DFT results

Task: estimate the r2SCAN result for tetragonal Pb3Si5 in I-42m, tetragonal (in the Sn3Si5 lattice).
Answer: lowest optical phonon frequency at Γ (imaginary shown as negative) 45.79 cm⁻¹

Task: estimate the PET-OMAD-S (machine-learned potential) result for orthorhombic MoZn3 in Pmm2, orthorhombic.
Answer: lowest optical phonon frequency at Γ (imaginary shown as negative) 90.39 cm⁻¹

Q: What does PBEsol give for chalcopyrite magnesium silicon nitride in I-42d, tetragonal (at 10 GPa)?
A: The lowest optical phonon frequency at Γ (imaginary shown as negative) is 302.4 cm⁻¹, the average κL at 300 K is 65.98 W/(m K), the phonon thermal conductivity κph in the plane normal to c at 300 K is 69.56 W/(m K), the lattice thermal conductivity κL along c at 300 K is 58.80 W/(m K) and the lattice thermal conductivity (κxx + κyy + κzz)/3 at 300 K with one isotope per element is 70.20 W/(m K).
As measured, MgSiN2 (Pna21) at ambient pressure has a thermal conductivity of 23 W/(m K) (ceramic, 300 K) and a thermal conductivity of 21.9 W/(m K) (ceramic).

Q: What does HSE03 give for tetragonal RhNiZn2 in P4/mmm, tetragonal?
A: The lowest optical phonon frequency at Γ (imaginary shown as negative) is 93.63 cm⁻¹.

Task: estimate the SevenNet-0 (machine-learned potential) result for LaBiRuAlO6 in R3 (at 3 GPa).
Answer: lowest optical phonon frequency at Γ (imaginary shown as negative) 96.40 cm⁻¹

Q: What does PBEsol give for monoclinic Cu2SiS3 (ε_biax = +1.5% in the (001) plane)?
A: The lowest optical phonon frequency at Γ (imaginary shown as negative) is 67.30 cm⁻¹.

Q: What does PBEsol give for orthorhombic V2PdSi2 in Immm, orthorhombic (in the Ti2PdSi2 lattice)?
A: The lowest optical phonon frequency at Γ (imaginary shown as negative) is 100.9 cm⁻¹.

Task: estimate the HSE06 result for trigonal SrLaPt2P2 in P-3m1, trigonal.
Answer: lowest optical phonon frequency at Γ (imaginary shown as negative) 66.41 cm⁻¹

Task: estimate the PET-OMat-S (machine-learned potential) result for orthorhombic Ga2Al2N3As in Cmm2, orthorhombic (in the Ga2Al2N3P lattice).
Answer: lowest optical phonon frequency at Γ (imaginary shown as negative) 125.3 cm⁻¹

Q: What does HSE06 give for hexagonal ScGaO3 in P63/mmc, hexagonal?
A: The lowest optical phonon frequency at Γ (imaginary shown as negative) is 115.0 cm⁻¹.

Task: estimate the MACE-MPA-0 (machine-learned potential) result for Sc3Pd2Ni in P4/mmm (-3% uniaxial strain along [110]).
Answer: lowest optical phonon frequency at Γ (imaginary shown as negative) 70.30 cm⁻¹

Q: What does HSE06 give for tetragonal Pd2PtAu in P4/mmm, tetragonal?
A: The lowest optical phonon frequency at Γ (imaginary shown as negative) is 76.01 cm⁻¹.